{"formula": "amorphous SiO2 with a surface OH density of 4.1 nm⁻²", "case": "reaction (O)2BCl* + H2O → (O)2B(OH)* + HCl (co-reactant's ligand exchange; following O-H* + BCl3 → O-BCl2* + HCl and then O-H* + O-BCl2* → (O)2BCl* + HCl; the grafted B is bonded to two O of the surface), computational cell spanning 1.45 nm^2", "xc": "transition-state theory on HSE06-D3(BJ)//r2SCAN+rVV10", "remark": "r2SCAN+rVV10 missed its lab check on barriers; one patch of a glass that a learned potential made", "log10 of the reaction rate per free site (s⁻¹) from the gas phase at 1 Torr and 100 °C": -0.4, "log10 of the reaction rate per free site (s⁻¹) from the gas phase at 1 Torr and 200 °C": -0.2, "log10 of the reaction rate per free site (s⁻¹) from the gas phase at 1 Torr and 300 °C": -0.1, "log10 of the reaction rate per free site (s⁻¹) from the gas phase at 1 Torr and 400 °C": 0.0, "base-10 log of the elementary-step rate constant, in s⁻¹, from the adsorbed initial state at 100 °C": 7.3, "base-10 log of the elementary-step rate constant, in s⁻¹, from the adsorbed initial state at 200 °C": 8.4}